Calculated properties

At the r2SCAN meta-GGA level, HfPdAuZn (space group F-43m) shows a states at the Fermi level of 0.49 per eV per atom.
According to r2SCAN meta-GGA, Sc4Pd7Si2 (space group Pbam) has a states at the Fermi level of 0.44 per eV per atom.